When the Te–Te complex (Te_Si–Te_Si) in c-silicon (charge 0) is calculated with r2SCAN meta-GGA (remark: such values missed their lab check; one k-point can split like atoms by about 0.3 eV; the frozen core may make Si's shifts 10 to 20% too large), the Si 2p BE(defective) − BE(pristine), initial state only, 2-atom mean for the lower-valued of 2 kinds of site at 3.1 Å from the defect centre is 0.34 eV, the initial-state Si 2p core-level binding energy shift relative to the pristine crystal for an atom 3.1 Å from the defect center (higher value of 2 inequivalent site types at that distance) is 0.43 eV, the Si 2p binding-energy shift from the defect-free crystal in the initial-state approximation (average of 3 atoms 3.5 Å from the defect center) is 0.65 eV, the Si 2p binding-energy shift from the defect-free crystal in the initial-state approximation (average of 2 atoms 4.2 Å from the defect center) is 0.21 eV, the Si 2p binding-energy shift from the defect-free crystal in the initial-state approximation (average of 3 atoms 4.6 Å from the defect center) is 0.04 eV and the Si 2p binding-energy shift from the defect-free crystal in the initial-state approximation (average of 3 atoms 5.2 Å from the defect center) is 0.05 eV.